DFT results

Formula & Space group & Case & Theory & Remark & Result & measured \\
\hline
trigonal Al₃PAsSb & P3m1 & - & PET-OMat-S (machine-learned potential) & - & bulk modulus 62 GPa & - \\
tetragonal V₂In & I4/mmm & +3% uniaxial strain along [001], other dimensions held & hybrid DFT (HSE06) & - & calculated band gap 0.00 eV & - \\
tetragonal CsMg₄PAs₂ & P4/mmm & +1% biaxial strain in the (100) plane & MACE-MPA-0 (machine-learned potential) & - & lowest optical phonon at the zone centre (negative if imaginary) 24.17 cm⁻¹ & - \\
rhombohedral Mg₄ZnSSe₄ & R3m & - & DFT (PBEsol) & - & mean electron effective mass 0.17 electron masses & - \\
monoclinic ZrTi₃Si₄ & Pm & - & DFT (PBEsol) & - & resistivity at 300 K 21.1 μΩ cm & - \\
Zr2P2O & C2/m & -3% biaxial strain in the (100) plane & HISS+SOC & - & calculated band gap 0.00 eV & - \\
rhombohedral Hf₃STe₅ & R3 & - & r2SCAN+D3(BJ) & - & density of states within about 0.4 eV of the Fermi level 0.160 states/eV per atom & - \\
rhombohedral GaAl₃P₂Sb₂ & R3m & +3.6% shear strain between [11-20] and [1-100] & B3PW91 & - & calculated smallest direct gap 0.718 eV & - \\
CuNiGe4 & R-3m & - & AM05 & - & formation energy -0.08 eV per atom & - \\
trigonal Na₂Mg₂Si₂O₇ & P3̄1m & - & DFT (r2SCAN) & - & density 3.155 g/cm³; mean distance to the nearest neighbour 1.854 Å; lattice constant a 4.988 Å; lattice constant c 6.418 Å; mean distance from the Na site to its 20 nearest neighbours 2.968 Å & - \\
Hg2Cd3S4Se & R3m & +3% biaxial strain in the (0001) plane & DFT (PBEsol) & - & energy relative to the unstrained cell 12.94 meV/atom; mean in-plane stress, positive in tension 2.662 GPa & - \\
NiCu3 & Pm-3m & - & r2SCAN+rVV10 & - & calculated band gap 0.00 eV & Cu0.75Ni0.25 (alloy, Fm-3m): band gap = 0 eV (metallic, no gap) \\
rhombohedral NiCoS₂ & R3̄m & - & AM05 & - & volume 14.6 Å³ per atom & - \\
HfZrCr4 & F-43m & - & AM05 & - & volume 14.4 Å³ per atom & - \\
trigonal CaMg₅P₄ & P3̄m1 & - & SG4 & - & mean electron effective mass 0.40 electron masses & - \\
cubic BaSrSi & F4̄3m & - & DFT (LDA) & - & bulk modulus 27 GPa & - \\
rhombohedral Cd₃Be₂SSe₄ & R3m & - & DFT (r2SCAN) & - & volume 23.3 Å³ per atom & - \\
tetragonal Ag₂ZnGa & I4̄m2 & - & DFT (r2SCAN) & - & resistivity from phonons at 300 K (in the basal plane) 11.35 μΩ cm; resistivity from phonons at 300 K (along c) 21.85 μΩ cm; electron-phonon coupling constant λ 0.633; electrons' mean free path at 300 K 8.873 nm & - \\
rhombohedral Pb₂CdSnSe₄ & R3m & +1.6% uniaxial strain along [0001] & DFT (r2SCAN) & without LO-TO splitting & highest zone-center phonon frequency 160 cm⁻¹ & - \\
zinc-blende ZnSe & - & +0.5% uniaxial strain along [110] & SCAN & - & energy relative to the unstrained cell 0.036 meV/atom; uniaxial stress, positive in tension 0.404 GPa & - \\
orthorhombic B₅N₃PAs & Imm2 & - & evGW0@r2SCAN & - & calculated smallest direct gap 1.382 eV & - \\
tetragonal CaSc₂Au₃ & P4/mmm & - & DFT (PBEsol) & - & resistivity times mean free path, ρλ (in the basal plane) 9.987 10⁻¹⁶ Ω m²; resistivity times mean free path, ρλ (along c) 21.28 10⁻¹⁶ Ω m²; Poisson's ratio (Hill average) 0.341; longitudinal speed of sound in a polycrystal 3.651 km/s; transverse speed of sound in a polycrystal 1.795 km/s; elastic Debye temperature 220.4 K & - \\
monoclinic In₃GaS₄Te₂ & Cm & - & hybrid DFT (HSE06) & - & formation energy -0.55 eV per atom & - \\
triclinic Sr₄Zn₃HgAs₄ & P1 & - & MACE-MPA-0 (machine-learned potential) & - & formation energy -0.72 eV per atom & - \\